Computed values

| compound | symmetry | system | functional | calculated bandgap energy [eV] | experimental value |
|---|---|---|---|---|---|
| Al3P2As | P3m1, trigonal | - | PBE0 | 2.75 | - |
| InBN2 | P-4m2, tetragonal | -0.5% biaxial strain in the (110) plane | HSE06@PBE | 2.02 | - |
| fluorite-type SiO2 | Fm-3m, cubic | - | GW (G0W0@PBE) | 3.50 | SiO2 (phase not stated): band gap 9.0 eV (indirect) |
| half-Heusler LiAlSi | - | -2% biaxial strain in the (110) plane | hybrid DFT (HSE06) | 0.28 | - |
| InB3N4 | P-43m, cubic | +1.5% biaxial strain in the (001) plane, other dimensions held | HSE06@PBE | 4.49 | - |
| BeWO4 | F-43m, cubic | - | PBE0@PBE | 7.15 | - |
| CaSb2O6 | P-31m | on the lattice of PbSb2O6 | PBE0@PBE | 5.09 | unstrained CaSb2O6 (layered structure, P-31m): band gap 3.6 eV |
| WSi | Pm-3m, cubic | - | DFT (PBE) | 0.00 | - |
| zinc-blende BeSe | - | - | HSE06@PBE | 3.43 | band gap 4.2 eV |
| Ca3GeAs | Pm-3m, cubic | - | DFT (PBEsol) | 0.00 | - |
| Al2PSb | P-4m2 | - | hybrid DFT (HSE06) | 1.28 | - |
| NaO3Br | R3m | - | hybrid DFT (HSE06) | 4.86 | NaO3Br (P213): optical gap 4.85 eV (single crystal, fundamental absorption, indirect transitions, optical absorption) |